Crystal  Space group  System  Functional  Remark  Result
N vacancy with added H near the Al2O3/GaN(0001) interface  -  1.5 Å deep in GaN, interface 1, Ga-face (0001) GaN/Al2O3  HISS  one site in one model; the passivant doesn't stay bonded at the defect; includes a wider rearrangement of the stack; its depth differs with its charge; the same calculation in HSE06 missed its lab check  defect transition level (+4/+2) above EV of GaN 1.99 eV; defect transition level (+2/0) above EV of GaN 3.05 eV
α-cristobalite SiO2(101) with 4.9 NH2 per nm²  -  band of the Si-N stretch of NH2 bonded to Hf and Si (2 modes per cell) at the reacting site after the step N-H* + HfCl4 → N-HfCl3* + HCl, 1.6 nm² cell  rev-vdW-DF2  such values missed their lab check in r2SCAN+rVV10; one of several forms of this termination; the product may have lower forms  ω_harm (intensity-weighted mean) 805 cm^-1
zinc-blende BP  -  Co in an interstitial position, defect charge +1, spin moment 2 μB, concentration 1·10²⁰ cm⁻³, RTA solution at T = 300 K, neglecting scattering by free electrons and holes  r2SCAN + T-matrix and Boltzmann transport  this method missed its lab check on dopants that give free carriers; leaves out scattering by the defect's spin or reorientation  phonon frequency at 50% cumulative lattice thermal conductivity 3.6 THz; mean free path below which phonons carry 50% of the heat 410 nm
amorphous indium zinc oxide with an atomic In:Zn ratio of 1:2  -  Zn atom (bonded to 4 O; 3.86 Å from the defect) at interstitial H (charge -1; as H on metal; nearest metals Zn at 1.6 Å, In at 2.2 Å, Zn at 2.4 Å, Zn at 3.1 Å and In at 3.3 Å)  r2SCAN  not checked against measurements; a learned potential made the glass; usually not the lowest form at this charge; without the cell's charged background, about 0.2 eV higher per unit of positive charge; with the core hole its sign may differ  initial-state Zn 1s binding energy relative to the average for zinc in the defect-free film 0.06 eV; initial-state Zn 1s core-level binding energy shift relative to the same atom in the defect-free structure 0.00 eV
niobium nitride NbN  P-6m2, no. 187  vacancy-mediated migration of Be, on the Nb sublattice, in a pair with one Nb vacancy  r2SCAN  not checked against measurements; activation energies built on it missed their lab check  migration barrier within the (001) plane 2.76 eV; upper-bound activation energy for migration in three dimensions 2.94 eV; E_saddle,max (solute hops) − E_min (solute–vacancy pair) 0.83 eV
amorphous In-Ga-Zn-O (In:Ga:Zn = 1:2:1)  -  Ga atom (neighbours O at 1.84, 1.92 and 1.93 Å; nearest metal Ga at 2.85 Å; 3.09 Å from the defect) with the most spin in its sphere at an O vacancy holding one H (charge 0; as H on metal; the missing O was bonded to 1 In and 2 Ga; nearest metals Ga at 1.8 Å, Ga at 2.3 Å, Ga at 3.1 Å, In at 3.4 Å and Ga at 3.5 Å)  HSE06 on r2SCAN geometries  a learned potential made the glass; this form is never the stable one in HSE06  s-orbital spin population in the atom's PAW sphere 0.212 electrons; p component of the local spin magnetization in the PAW sphere 0.134 electrons; net spin of d character in the atom's projector augmented-wave sphere 0.004 electrons
isolated Si adatom on a 1T-ZrS2 monolayer  -  -  PBEsol  not checked against measurements  adatom adsorption energy, E_ads = E(slab+atom) − E(slab) − E(atom) -3.697 eV
monoclinic ZrO2  -  defect pair of substitutional Hf on the Zr site and F in an interstitial position, charge -1, atom: F with 3 Zr at 2.18 to 2.44 Å and 6 O at 2.28 to 2.63 Å, part of the defect  r2SCAN ΔSCF  such values missed their lab check, which had only other elements  F 1s core-level shift with respect to F_O in the +1 charge state -1.94 eV; initial-state component of the F 1s XPS chemical shift, referenced to fluorine substituting for oxygen in the +1 charge state -1.75 eV; final-state screening term in ΔEB(F 1s) relative to F_O(q = +1) -0.19 eV